Computed values

[DFT (r2SCAN)] KMnPtF5 (#74): calculated gap between filled and empty bands at the mesh's k-points, which can be wider than the band gap (0 if under 0.1 eV) = 0.97 eV